First-principles data

A neutral V_{Ga} center (next to 3 P) in Ga4NP2Sb [P3m1] (simulation box of 32 atoms) was studied in MS-PBEl, where its density of states within about 0.4 eV of the Fermi level equals 0.136 states/eV per atom.
Within HSE06 hybrid DFT, Cu substituting for Zn in Nb2MoZn [P4/mmm] (10% Cu) is found to have a density of states within about 0.4 eV of the Fermi level of 0.408 states/eV per atom.
YSc3Zn8 [P3m1] was studied in TASK, where its density of states within about 0.4 eV of the Fermi level equals 0.569 states/eV per atom.
A neutral Ba_{i} center in Ba2S [P4/nmm] (simulation box of 24 atoms) was studied in HISS, where its density of states within about 0.4 eV of the Fermi level equals 0.603 states/eV per atom.
Within GGA-PBEsol, a neutral Co vacancy in UCo2Si2 [Fmmm] (30-atom cell) is found to have a density of states within about 0.4 eV of the Fermi level of 1.578 states/eV per atom, a spin polarisation near the Fermi level of 2.69 %, a net spin moment of the cell of 1.412 μB and a largest spin moment on one atom of 1.243 μB.
Within HSE06 hybrid DFT, Mn substituting for Ti (8-fold site) in Ti5Ge3O [P63/mcm] (1 in 20) is found to have a density of states within about 0.4 eV of the Fermi level of 0.403 states/eV per atom.
Within DFT-LDA, a P_{Te} center (site 1 of 3) in La2SbTe3 [P4/nmm] (16.7% P doping) is found to have a density of states within about 0.4 eV of the Fermi level of 0.238 states/eV per atom.
Within rev-vdW-DF2, a neutral Sb-on-Sc antisite in ScAg2Sb [P4/mmm] (32-atom cell) is found to have a density of states within about 0.4 eV of the Fermi level of 0.337 states/eV per atom.
Within r2SCAN+SOC, a Pb_{Ta} center in alpha-Ta2C (1-in-18 replacement) is found to have a density of states within about 0.4 eV of the Fermi level of 0.252 states/eV per atom.
Within rev-vdW-DF2, Zr2Rh25 [R-3m] (two widely spaced dopants) is found to have a density of states within about 0.4 eV of the Fermi level of 1.309 states/eV per atom.
A Li_{Au} center in SrAu3Ag2 [P6/mmm] (1-in-18 replacement) was studied in GGA-PBEsol, where its density of states within about 0.4 eV of the Fermi level equals 0.370 states/eV per atom.
A Sn_{Al} center (site 4 of 4) in CaMg3Al8 [P3m1] (1-in-24 replacement) was studied in HSE12, where its density of states within about 0.4 eV of the Fermi level equals 0.354 states/eV per atom.
Within SCAN+rVV10, a neutral Pt vacancy (10-fold site) in YPt5As [P4/mmm] (28-atom cell) is found to have a density of states within about 0.4 eV of the Fermi level of 0.281 states/eV per atom.
NbMoS2Se2 [C2/m] was studied in LDA (VWN), where its density of states within about 0.4 eV of the Fermi level equals 0.556 states/eV per atom.
Within HSE06 hybrid DFT, Zr substituting for Hf in HfTiGe [P4/nmm] (1 in 8) is found to have a density of states within about 0.4 eV of the Fermi level of 0.583 states/eV per atom.
La2Cu3Ga [Fmmm] was studied in HSE06 hybrid DFT, where its density of states within about 0.4 eV of the Fermi level equals 0.684 states/eV per atom.
Within HSE06 hybrid DFT, a neutral Nb_{Ta} center in Ta2Nb5 [C2/m] (simulation box of 28 atoms) is found to have a density of states within about 0.4 eV of the Fermi level of 1.108 states/eV per atom.
Within r2SCAN meta-GGA, Co substituting for Pd (next to 7 Ge and 1 Pd) in Pd3Ge4 [R-3m] (1 in 12) is found to have a density of states within about 0.4 eV of the Fermi level of 0.369 states/eV per atom.
Within r2SCAN meta-GGA, a Cu_{Ir} center in Zr3Ir [C2] (1-in-8 replacement) is found to have a density of states within about 0.4 eV of the Fermi level of 1.083 states/eV per atom.
Within GGA-PBEsol, a neutral V_{Mg} center (next to 2 Ba, 9 Mg and 1 Zn) in BaMg11Zn [P-1] (simulation box of 26 atoms) is found to have a density of states within about 0.4 eV of the Fermi level of 0.497 states/eV per atom.
Within GGA-PBEsol, an Au_{Cu} center in CaCu2Ga3 [P6/mmm] (1-in-12 replacement) is found to have a density of states within about 0.4 eV of the Fermi level of 0.259 states/eV per atom.
Within rev-vdW-DF2, Ca4MgAg [P4/mmm] is found to have a density of states within about 0.4 eV of the Fermi level of 0.887 states/eV per atom.
Within MS-PBEl, a Cl_{S} center (3-fold site) in Hf5S8 [R-3m] (1-in-16 replacement) is found to have a density of states within about 0.4 eV of the Fermi level of 0.326 states/eV per atom.
Within GGA-PBEsol, Fe2Co4PdPt5 [Cm] is found to have a density of states within about 0.4 eV of the Fermi level of 1.091 states/eV per atom, a spin polarisation near the Fermi level of -49.53 % and a largest spin moment on one atom of 2.812 μB.